{"compound": "β-Si3N4(0001) surface terminated with 6.0 OH nm⁻² and 6.0 NH nm⁻²", "system": "reaction Mo(cht)(CO)3 → Mo(cht)(CO)2* + CO (Mo(cht)(CO)3 = tricarbonyl(cycloheptatriene)molybdenum), lateral cell area 1.50 nm², under 10 Pa of gas", "method": "transition-state theory on ωB97M-V//r2SCAN+rVV10", "remark": "not checked against measurements; the slab has a lower form", "Arrhenius activation energy of the gaseous product's desorption step, 250 °C [eV]": 0.11, "log10(k_des/s⁻¹) of the gaseous product at 250 °C": 12.5}